Formula; Space group; System; Functional; Remark; Result
Pt3SSe2Te3; P3m1; sheet, 2 layers; LDA; doubtful; near-Fermi-level density of states (DOS, window half-width ≈ 0.2 eV) 0.311 states/eV per atom
BaBi4Ca3F4S8; -; nanosheet; HSE06@PBE; doubtful; IP 5.49 eV
CdMoO6Sn; #149; -; PBE; -; bulk elastic modulus 103 GPa
CdSSeZn; #156; (11-20) facet, 6.1 Å thick film; PBE0@PBE; -; IP 7.04 eV